Calculated properties

Calculations on Ga on Zr's site next to N on O's site in monoclinic ZrO2 (space group P21/c) (charge +3, spin 1/2, on the O site with 3 Zr at a mean 2.09 Å, about C1 symmetry, nucleus: Zr with 7 O at 2.07 to 2.31 Å, 3.26 Å from the atom with the most spin) with PBEsol on HSE06 geometries (remark: the isotropic part is numerically unsure by about 3 MHz; the isotropic part lacks core polarization) yield an isotropic component of the ⁹¹Zr hyperfine tensor of -19.5 MHz.